Calculated properties

SnSSe (Cc) (-1.6% uniaxial strain along [010]) was studied in r2SCAN meta-GGA, where its electron effective mass equals 0.31 m_e.